First-principles data

single Co adatom on the Mo_0.75Au_0.25 top layer of Mo(110)
functional: transition-state theory on RPBE with r2SCAN+rVV10's prefactor
remark: not checked against measurements; functionals disagree on its spin; the added element's arrangement is assumed; the prefactor is assumed, and may be tenfold off
exchange frequency per pathway with a surface atom at 25 °C: 1500 s⁻¹
exchange frequency per pathway with a surface atom at 100 °C: 110000 s⁻¹
exchange frequency per pathway with a surface atom at 250 °C: 1.5e+07 s⁻¹
exchange frequency per pathway with a surface atom at 400 °C: 2.2e+08 s⁻¹

single Fe atom adsorbed on Pd(100)
functional: transition-state theory on r2SCAN+rVV10 with PBEsol's prefactor
remark: this method missed its lab check on barriers; the slab's magnetism may be an artefact; the prefactor is assumed, and may be tenfold off
exchange frequency per pathway with a surface atom at 25 °C: 7.0 s⁻¹
exchange frequency per pathway with a surface atom at 100 °C: 1600 s⁻¹
exchange frequency per pathway with a surface atom at 250 °C: 790000 s⁻¹
exchange frequency per pathway with a surface atom at 400 °C: 2.5e+07 s⁻¹